Computed values

1. trigonal Sr3Ga3SbSi2O14 (P321, #150), electron carriers: HSE06 + SOC Seebeck coefficient at 300 K (doping 1e+18 per cm³) -386 μV/K, Seebeck coefficient at 300 K (doping 1e+19 per cm³) -197 μV/K, Seebeck coefficient at 300 K (doping 1e+20 per cm³) -61 μV/K